DFT results

Within HSE06 hybrid DFT, bismuth orthotantalate (BiTaO4) [I4_1/amd] is found to have a cell parameter a of 7.450 Å, a unit-cell parameter c of 6.795 Å, a density ρ of 7.993 g/cm3 and a mean nearest-neighbor separation of 1.934 Å. When BiTaO4 (phase not stated) is measured, the density is 9.149 g/cm³ (from XRD lattice parameters).
AlPS2Se2 [P1] was studied in HSE06 hybrid DFT, where its cell parameter a equals 5.810 Å, its unit-cell edge length b equals 5.822 Å, its unit-cell parameter c equals 5.957 Å, its density ρ equals 3.082 g/cm3 and its mean nearest-neighbor separation equals 2.143 Å.
Hf2Ni3CuAl2 [P3m1] (at 6 GPa) was studied in r2SCAN meta-GGA, where its cell parameter a equals 4.037 Å, its unit-cell parameter c equals 7.862 Å, its density ρ equals 9.737 g/cm3, its mean nearest-neighbor separation equals 2.463 Å, its minimum first-shell distance around Al equals 2.389 Å and its distance from Al to its farthest first-shell neighbor equals 2.457 Å.
AgCu4CoSn2 [Pmm2] (-2% biaxial strain in the (010) plane) was studied in r2SCAN meta-GGA, where its cell parameter a equals 4.224 Å, its unit-cell edge length b equals 5.878 Å, its unit-cell parameter c equals 4.777 Å, its density ρ equals 9.218 g/cm3, its mean nearest-neighbor separation equals 2.634 Å and its minimum first-shell distance around Sn equals 2.649 Å.